Simulation summary

Q: What does GGA-PBE give for Fe4Co3Pd [P4/mmm]?
A: The volume is 12 Å³/atom.

Q: What does GGA-PBE give for EuPd2PAs [P4mm]?
A: The largest spin moment on one atom is 6.498 μB.

In experiments on BN (P63mc), the density is 3.454 g/cm³ (wurtzite, calculated from X-ray data) and a = 2.55, c = 4.213 Å (w-BN, 298 K, X-ray structural analysis).
Task: estimate the rev-vdW-DF2 result for w-BN [P63mc].
Answer: density 3.463 g/cm³, mean distance to the nearest neighbour 1.565 Å, lattice constant a 2.551 Å, lattice constant c 4.221 Å and shortest distance from B to another atom 1.565 Å

Q: What does HSE06@PBE give for ZrSiO4 [R-3m] (at 6 GPa)?
A: The computed smallest direct gap is 5.230 eV.